First-principles data

ordered Zn0.5Hg0.5S0.5Se0.5 (#156) / GGA-PBE / length of lattice vector a: 4.140 Å / lattice parameter c: 6.803 Å / density: 6.200 g/cc / average nearest-neighbour interatomic distance: 2.451 Å / average distance between Se and its 4 nearest neighbours: 2.559 Å